Computed values

Q: What does DFT-HSE06 give for SrCaGa4O8 (space group Imm2)?
A: The computed bandgap energy is 4.72 eV.